Computed values

| Formula | Method | Work of separation [J/m²] | Shortest distance across [Å] | Contact potential [eV] |
|---|---|---|---|---|
| Pt₃Te₄ (0001) (R3̄m)/TiC (100) (Fm3̄m) | r2SCAN+rVV10 | 0.680 | 2.30 | 0.161 |